{"formula": "wurtzite AlN", "sg": "P63mc", "case": "Mg on Al's site next to interstitial H, net spin 1 μB at charge +1 and 0 μB at charge 0", "xc": "DD-r2SCAN", "remark": "from an extrapolated curve; such barriers missed their lab check, and real ones can be far lower", "classical barrier to hole trapping by the defect in charge state 0, from configuration-coordinate curves [eV]": 0.01, "Marcus barrier for hole capture in charge state 0 [eV]": 0.02}
{"formula": "(OH + H)/Ge(100)-(2×1) with one pair on every dimer and all pairs oriented alike along the row", "case": "band of the N-C stretch of CH3 bonded to N (mixed with the C-C stretch of CH3 bonded to C; the lower in wavenumber of 2 such; one mode per cell) at the reacting site after the step O-H* + Hf(NEtMe)4 → O-Hf(NEtMe)3* + HNEtMe, lateral cell size 1.3 nm²", "xc": "rev-vdW-DF2", "remark": "the product may have lower forms", "average interatomic distance in the bonds that stretch [angstrom]": 1.458}